DFT results

formula & space group & method & result \\
\hline
tetragonal LaP$_2$Pd$_2$ & I4/mmm & r²SCAN & volumetric mass density 7.79 g/cm3; energy relative to the most stable decomposition products 17 meV/atom; atomization energy per atom 4.87 eV atom⁻¹; DOS at the Fermi level 0.29 per eV per atom \\
hexagonal Ba$_4$Cl$_3$I$_3$O & P6$_3$mc & r2SCAN+rVV10 & lowest zone-center optical phonon frequency 31 1/cm; highest zone-centre phonon wavenumber with the longitudinal-optical (LO) correction 344 1/cm; mean polar phonon frequency 97 1/cm \\
cubic Ba$_3$GeO & Pm-3m & r2SCAN+rVV10 & volume 30.5 Å^3/atom \\
NaBiF6 & R-3 & HSE & computed minimum direct energy gap 5.39 eV \\
RbAuS & Cmcm & HSE & magnetic moment per atom 0.00 μB per atom \\
monoclinic CdF$_6$Na$_2$Zn & P2$_1$/c & a symmetry test for polarity (on r2SCAN's structure) & intrinsic ferroelectric switching field E$_{sw}$ 0.0 MV/cm \\
rhombohedral HfS$_3$Sn & R-3 & r2SCAN+rVV10 & magnetic moment per atom 0.00 μB per atom \\
tetragonal SbThZr & I4/mmm & r2SCAN+rVV10 & magnetic moment per atom 0.00 μB per atom \\